Si₀.₅₉La₀.₄₁O₁.₂₄N₀.₃₇ glass by HSE06 (remark: a learned potential made the glass) -> calculated gap with tail states 4.594 eV